formula	symmetry	case	functional	result
(100)-oriented TaW surface	Cmmm, no. 65	11.2 Å film	PBEsol	⟨dNN⟩ 2.696 Å; slab thickness d between the centres of the outermost atoms 9.490 Å; minimum interatomic distance 2.624 Å
(0001)-oriented Nb2WMo2 surface	R-3m, no. 166	13.8 Å film	PBEsol	⟨dNN⟩ 2.661 Å; slab thickness d between the centres of the outermost atoms 12.32 Å; minimum interatomic distance 2.478 Å
(100)-oriented NiCu surface	C2/m, no. 12	13.6 Å film	PBEsol	⟨dNN⟩ 2.420 Å; slab thickness d between the centres of the outermost atoms 12.34 Å; minimum interatomic distance 2.343 Å
(001)-oriented δ-Ni2Si surface	-	3.5 Å film	PBEsol	⟨dNN⟩ 2.262 Å; slab thickness d between the centres of the outermost atoms 2.457 Å; minimum interatomic distance 2.183 Å
wurtzite GaAs	P63mc	(10-10) surface, 10.4 Å film	PBEsol	⟨dNN⟩ 2.432 Å; slab thickness d between the centres of the outermost atoms 8.646 Å; minimum interatomic distance 2.377 Å
(11-20)-oriented MoRu surface	P-6m2, no. 187	5.5 Å film	r2SCAN	⟨dNN⟩ 2.569 Å; slab thickness d between the centres of the outermost atoms 3.765 Å; minimum interatomic distance 2.558 Å
(110)-oriented half-Heusler TiNiSi surface	-	5.9 Å film	PBEsol	⟨dNN⟩ 2.317 Å; slab thickness d between the centres of the outermost atoms 3.896 Å; minimum interatomic distance 2.299 Å
(001)-oriented fcc Ir surface	Fm-3m, no. 225	5.8 Å film	PBEsol	⟨dNN⟩ 2.648 Å; slab thickness d between the centres of the outermost atoms 3.659 Å; minimum interatomic distance 2.648 Å
(110)-oriented B1 YN surface	-	8.7 Å film	PBE	⟨dNN⟩ 2.331 Å; slab thickness d between the centres of the outermost atoms 6.710 Å; minimum interatomic distance 2.290 Å
(001)-oriented Ni2AuSn surface	Cmcm, no. 63	4.3 Å film	PBEsol	⟨dNN⟩ 2.564 Å; slab thickness d between the centres of the outermost atoms 2.841 Å; minimum interatomic distance 2.550 Å
(11-20)-oriented 4H-ZnS surface	-	9.6 Å film	PBE	⟨dNN⟩ 2.307 Å; slab thickness d between the centres of the outermost atoms 7.984 Å; minimum interatomic distance 2.261 Å
(100)-oriented TiNiGe2 surface	Pmn21, no. 31	5.8 Å film	PBEsol	⟨dNN⟩ 2.477 Å; slab thickness d between the centres of the outermost atoms 4.312 Å; minimum interatomic distance 2.343 Å
(110)-oriented L21 VCo2Al surface	-	6.0 Å film	PBEsol	⟨dNN⟩ 2.385 Å; slab thickness d between the centres of the outermost atoms 4.352 Å; minimum interatomic distance 2.338 Å
GeSb2Se4	R3m	sheet, 1 layer	rev-vdW-DF2	⟨dNN⟩ 2.775 Å; thickness d from the bottommost to the topmost atom 10.50 Å; unit-cell parameter a 3.985 Å
(110)-oriented NbRu2Al surface	Fm-3m, no. 225	4.4 Å film	PBE	⟨dNN⟩ 2.533 Å; slab thickness d between the centres of the outermost atoms 2.305 Å; minimum interatomic distance 2.494 Å
(110)-oriented B1 SrO surface	-	5.4 Å film	LDA	⟨dNN⟩ 2.458 Å; slab thickness d between the centres of the outermost atoms 3.417 Å; minimum interatomic distance 2.438 Å
(001)-oriented Na2CuInP2 surface	P-4m2, no. 115	21.3 Å film	PBE	⟨dNN⟩ 2.736 Å; slab thickness d between the centres of the outermost atoms 19.18 Å; minimum interatomic distance 2.586 Å
(001)-oriented AuCuFe2Bi2 surface	P-4m2, no. 115	15.2 Å film	PBE	⟨dNN⟩ 2.713 Å; slab thickness d between the centres of the outermost atoms 12.81 Å; minimum interatomic distance 2.634 Å
VS2	P42/mnm	(100) surface, 14.2 Å film	PBEsol	⟨dNN⟩ 2.242 Å; slab thickness d between the centres of the outermost atoms 13.89 Å; minimum interatomic distance 2.178 Å
gamma-MoC	P-6m2	(11-20) surface, 4.3 Å film	PBEsol	⟨dNN⟩ 2.063 Å; slab thickness d between the centres of the outermost atoms 2.678 Å; minimum interatomic distance 2.024 Å
Ge4H	-	freestanding sheet, with Cl for the outermost H	PBE	⟨dNN⟩ 2.363 Å; thickness d from the bottommost to the topmost atom 15.12 Å; distance from a substituent to the closest unsubstituted atom of the slab 2.177 Å
(110)-oriented TlPbI3 surface	Cmcm, no. 63	13.1 Å film	r2SCAN	⟨dNN⟩ 3.181 Å; slab thickness d between the centres of the outermost atoms 11.95 Å; minimum interatomic distance 3.032 Å
(110)-oriented rutile GeO2 surface	P42/mnm, no. 136	9.4 Å film	PBEsol	⟨dNN⟩ 1.851 Å; slab thickness d between the centres of the outermost atoms 8.720 Å; minimum interatomic distance 1.804 Å
HfZrSe4	P2/c	sheet, 2 layers	r2SCAN+D3(BJ)	⟨dNN⟩ 2.668 Å; thickness d from the bottommost to the topmost atom 9.338 Å; average interlayer spacing 6.211 Å
(010)-oriented TaW3Si8 surface	Cmmm, no. 65	7.9 Å film	PBEsol	⟨dNN⟩ 2.536 Å; slab thickness d between the centres of the outermost atoms 6.474 Å; minimum interatomic distance 2.506 Å
AlBN2	-	(11-20)-oriented film, about 9 Å thick ({110} on the underlying cubic axes), with As for the outermost N	PBE	⟨dNN⟩ 1.648 Å; thickness d from the bottommost to the topmost atom 9.219 Å; distance from a substituent to the closest unsubstituted atom of the slab 2.094 Å
HfC	P63mc	(11-20) surface, 5.7 Å film	PBEsol	⟨dNN⟩ 2.157 Å; slab thickness d between the centres of the outermost atoms 3.911 Å; minimum interatomic distance 2.141 Å
HfTi3	-	(0001)-oriented film, about 9 Å thick, with Al for the outermost Hf	PBEsol	⟨dNN⟩ 2.736 Å; thickness d from the bottommost to the topmost atom 7.051 Å; distance from a substituent to the closest unsubstituted atom of the slab 2.861 Å
3R-NbS2	R3m	sheet, 3 layers	rev-vdW-DF2	⟨dNN⟩ 2.477 Å; thickness d from the bottommost to the topmost atom 15.24 Å; average interlayer spacing 6.050 Å
(111)-oriented face-centered cubic Al surface	-	11.7 Å film	PBE	⟨dNN⟩ 2.855 Å; slab thickness d between the centres of the outermost atoms 9.431 Å; minimum interatomic distance 2.855 Å
(10-10)-oriented delafossite CuInO2 surface	-	4.8 Å film	PBEsol	⟨dNN⟩ 1.881 Å; slab thickness d between the centres of the outermost atoms 4.434 Å; minimum interatomic distance 1.723 Å
MgZn4Te5	R3m	(11-20) surface, 8.8 Å film	PBE	⟨dNN⟩ 2.645 Å; slab thickness d between the centres of the outermost atoms 7.436 Å; minimum interatomic distance 2.615 Å